First-principles data

B2Ga3Ir5 (space group P4/mbm) by r2SCAN meta-GGA → calculated density 15.44 g/cm³, energy relative to competing phases 129 meV per atom, atomisation energy per atom 5.91 eV atom⁻¹, electronic density of states at the Fermi level N(E_F) 0.23 per eV per atom
Ir2Ra (space group P6/mmm) by DFT (PBE) → calculated density 12.37 g/cm³, atomisation energy per atom 5.30 eV atom⁻¹, electronic density of states at the Fermi level N(E_F) 1.29 per eV per atom
BaPb (space group Cmcm) by DFT (PBE) → calculated density 6.73 g/cm³, atomisation energy per atom 3.02 eV atom⁻¹, electronic density of states at the Fermi level N(E_F) 0.39 per eV per atom
Ba2LiPt2 (space group Immm) by DFT (PBE) → calculated density 8.47 g/cm³, energy relative to competing phases 24 meV per atom, atomisation energy per atom 3.94 eV atom⁻¹, electronic density of states at the Fermi level N(E_F) 0.48 per eV per atom
3R-CuLaO2 by r2SCAN meta-GGA → calculated density 5.38 g/cm³, energy relative to competing phases 19 meV per atom, atomisation energy per atom 5.87 eV atom⁻¹
CuGaSiSe4 (space group I-4) by r2SCAN+rVV10 → calculated density 4.97 g/cm³, energy relative to competing phases 0 meV per atom, atomisation energy per atom 3.79 eV atom⁻¹; vs experiment: CuGaSiSe4 (tetragonal): density 4.74 g/cm³
AlB3Fe3Ga (space group Pmma) by r2SCAN meta-GGA → calculated density 6.34 g/cm³, energy relative to competing phases 35 meV per atom, atomisation energy per atom 5.10 eV atom⁻¹, electronic density of states at the Fermi level N(E_F) 0.21 per eV per atom
Cu2Sc (space group I4/mmm) by r2SCAN meta-GGA → calculated density 6.42 g/cm³, atomisation energy per atom 4.18 eV atom⁻¹, electronic density of states at the Fermi level N(E_F) 0.36 per eV per atom
ErAuIn (space group P-62m) by r2SCAN meta-GGA → calculated density 11.96 g/cm³, energy relative to competing phases -58 meV per atom, electronic density of states at the Fermi level N(E_F) 0.27 per eV per atom
As2Cs3Lu (space group Ibam) by r2SCAN+rVV10 → calculated density 4.89 g/cm³, energy relative to competing phases 2 meV per atom, atomisation energy per atom 3.05 eV atom⁻¹
Pa3Sc (space group Pm-3m) by DFT (PBE) → calculated density 12.39 g/cm³, atomisation energy per atom 6.14 eV atom⁻¹, electronic density of states at the Fermi level N(E_F) 2.146 per eV per atom
CoPt4CuAl2 (space group Amm2) by DFT (PBEsol) → calculated density 14.67 g/cm³, electronic density of states at the Fermi level N(E_F) 0.42 per eV per atom